Simulation summary

We ran DD-r2SCANH with spin-orbit coupling on wurtzite-derived zinc silicon nitride and found that its calculated bandgap is 5.57 eV.

When MgVSi2O6 (space group P2_1/c, monoclinic) is calculated with r2SCAN+U, the calculated bandgap is 2.33 eV.

We ran HSE on the hafnium tin oxide HfSn2O6 (space group Pmma, orthorhombic) and found that its calculated bandgap is 3.14 eV.

We ran LDA on V4RuPt7 (space group Cmm2) and found that its calculated bandgap is 0.00 eV.

We ran HSE on the lithium gallium nitride Li3Ga6N7 (space group R-3m, rhombohedral) and found that its calculated bandgap is 2.41 eV.

When ZrTeO4 (space group P2_1/c, monoclinic) is calculated with DD-r2SCANH with spin-orbit coupling, the calculated bandgap is 4.60 eV.

When BaV2O6 (space group C222) is calculated with HSE, the calculated bandgap is 4.51 eV.

We ran r²SCAN on Ir5Al8 intermetallic (space group Pm-3m, cubic) and found that its calculated bandgap is 0.00 eV.

When the cobalt iron telluride CoFe4Te4 (space group Pmm2, orthorhombic) is calculated with r²SCAN, the calculated bandgap is 0.39 eV.

When BaRh4Al4 intermetallic (space group P4/mmm, tetragonal) is calculated with r²SCAN, the calculated bandgap is 0.00 eV.

When MnIn15Te7Se16I (space group Cm, monoclinic) is calculated with HSE, the calculated bandgap is 2.15 eV.

We ran r²SCAN on rhombohedral aluminium trifluoride and found that its calculated bandgap is 9.09 eV. When it is measured, the band gap is 11.0 eV (approximate value).

When Ba2Ta2O7 (space group Cmcm) is calculated with HSE, the calculated bandgap is 4.42 eV.

When BeHf4Zr2Cl12 (space group P-1) is calculated with r2SCANh, the calculated bandgap is 1.69 eV.

We ran GGA-PBEsol on Ta4Rh9Pt7 intermetallic (space group P4/mmm, tetragonal) and found that its calculated bandgap is 0.00 eV.

When Bi14SnTcAs8S12 (space group Pm, monoclinic) is calculated with r²SCAN, the calculated bandgap is 0.69 eV.

We ran r²SCAN on Ta3Ru8Sn5 intermetallic (space group P4/mmm, tetragonal) and found that its calculated bandgap is 0.00 eV.

When the thallium silver cadmium selenide TlAgCd2Se4 (space group I-42m, tetragonal) is calculated with HSE, the calculated bandgap is 0.66 eV.

When magnesium aluminium oxide (MgAl2O4) (space group I4_1/amd, tetragonal) is calculated with HSE, the calculated bandgap is 7.08 eV.

When KGdO2 (space group R-3m) is calculated with HSE, the calculated bandgap is 5.37 eV.

We ran r2SCANh on zircon-type tantalum orthoborate and found that its calculated bandgap is 4.98 eV.

When NaPbBi7Si6O24 (space group P3, trigonal) is calculated with HSE, the calculated bandgap is 4.05 eV.

We ran HSE on tetragonal potassium metaniobate and found that its calculated bandgap is 2.91 eV.

We ran HSE06+D3 on AgCuBeSiTe4 (space group I-4, tetragonal) and found that its calculated bandgap is 1.48 eV.